Computed values

Compound & Symmetry & Case & Theory & Remark & CBM depth below vacuum [eV] \\
\hline
Ba$_2$Cu$_2$O$_3$ & - & thin (100)-oriented layer, ca. 13 Å thick, in the ordered crystal's own setting, outermost Ba sites occupied by Ca & rev-vdW-DF2 & - & 2.75 \\
W$_2$Mo$_3$S$_9$Se & Cm & 2D slab, 2 ML & HISS+SOC & doubtful & 4.11 \\
In2Sb4Se4Te5 & Cm & sheet, 1 layer & r²SCAN+D3(BJ)-ATM & - & 4.74 \\
KTlCl2 & Fm-3m & (110) surface, 10.6 Å film & PBEsol & - & 2.00 \\
InHBr & C2/m & (010) surface plane, film thickness 13.1 Å & HSE06 & - & 2.95 \\
SnGeSiO$_6$ & P312 & (11-20) surface plane, film thickness 4.8 Å & r2SCAN & - & 5.84 \\
NaAlSe2 & C2/m & (001) surface, 11.3 Å film & HSE06 & - & 3.21 \\
vacancy-ordered double perovskite rubidium hexachlorozirconate & Fm-3m & (111) surface plane, film thickness 5.8 Å & PBEsol & - & 3.25 \\
Y$_2$CuO$_4$ & Cmce & (110) surface plane, film thickness 9.8 Å & HSE06 & - & 4.32 \\
calcium orthostannate (Ca$_2$SnO$_4$) & Pbam & (100) surface plane, film thickness 14.3 Å & HSE12s & - & 3.56 \\
YAgS$_2$ & P3m1 & (11-20) surface plane, film thickness 10.0 Å & HISS & - & 2.34 \\
CrSbS3 & Pnma & (001) surface, 18.8 Å film & HSE06 & - & 4.06 \\
Ca$_2$Ni$_3$O$_8$ & C2/m & (110) surface plane, film thickness 5.0 Å & HSE06 & - & 4.37 \\
VGaO3 & Cmcm & (110) surface, 9.0 Å film & r2SCAN & not the ground state; doubtful: the cell's symmetry or starting geometry may have kept it from a lower structure & 5.22 \\
CuIrS$_2$ & P2$_1$/m & (100) surface plane, film thickness 11.8 Å & vdW-DF2 & - & 4.83 \\
strontium metavanadate (SrV$_2$O$_6$) & C2/m & (010) surface plane, film thickness 3.6 Å & r²SCAN+D3(BJ) & - & 4.46 \\